Compound & Space group & System & Functional & Remark & Result \\
\hline
monoclinic Sr$_3$CaPd intermetallic & #8 & - & r2SCAN meta-GGA & - & V/N 40.9 Å³ per atom \\
BiSbTeSe2 & R3m & - & HSE06+D3 & - & V/N 27.8 Å³ per atom \\
tetragonal cadmium zinc selenide CdZn$_4$Se$_5$ & #119 & - & r2SCAN meta-GGA & - & bulk modulus 62 GPa \\
rhombohedral CaSc$_3$Ni$_8$ intermetallic & #160 & - & r2SCAN meta-GGA & - & shear modulus 56 GPa; Young's modulus of elasticity 147 GPa \\
orthorhombic MgGa$_2$SiN$_4$ & #31 & - & HSE06 hybrid DFT & - & V/N 11.0 Å³ per atom \\
rhombohedral BaHf(BO$_3$)$_2$ & #148 & - & HSE06 hybrid DFT & - & lattice contribution to the a-axis thermal conductivity at 300 K (HSE06 + BTE) 3.34 W m-1 K-1; b-axis lattice thermal conductivity at 300 K (HSE06, phonon BTE) 3.34 W m-1 K-1; c-axis lattice thermal conductivity at 300 K from the Boltzmann transport equation with HSE06 1.58 W m-1 K-1; HSE06 BTE mean free path Λ$_{50}$ at 50% thermal conductivity accumulation at 300 K 11.3 nm; κ$_L$,avg (300 K, isotopically pure, BTE, HSE06) 2.80 W m-1 K-1; fraction of the scattering of heat-carrying phonons arising from four-phonon (4ph) processes in an HSE06 Boltzmann transport calculation at 300 K 23.3 % \\
La3RhSn & Pnma & wavelength: 633, thickness: 10 & r2SCAN meta-GGA & - & color coordinate b* 3; chroma 4; solar absorptance α$_s$ (flat surface) 49 %; T$_{vis}$ (daylight, 10 nm thick film) 30 %; width of the photon-energy range with indefinite permittivity 0.00 eV; absolute reflectance anisotropy between polarizations at 633 nm 9 points \\
La10Sn4O3 & I4/mmm & - & r2SCAN+rVV10, for the best-conducting or the mean polarisation & above a zero of ε1 at 1.27 eV that is too damped to count & lowest plasmon energy (best-conducting or mean polarization) 8.84 eV \\